Q: What does TM give for HfPt2Si2 (space group I4/mmm)?
A: The formation energy is -0.80 eV per atom.

Task: estimate the hybrid DFT (HSE06) result for Ti3RePd2 (space group P4/mmm).
Answer: elastic constant C33 228.6 GPa, elastic constant C44 36.36 GPa, Poisson's ratio (Hill average) 0.378, longitudinal speed of sound in a polycrystal 5.065 km/s, transverse speed of sound in a polycrystal 2.245 km/s and elastic Debye temperature 302.6 K

Task: estimate the DFT (LDA) result for Al2B4N5P (space group R3).
Answer: electron effective mass 1.04 electron masses

Q: What does HISS give for Cd4MgSe4Te (space group Imm2)?
A: The theoretical smallest direct gap is 1.933 eV.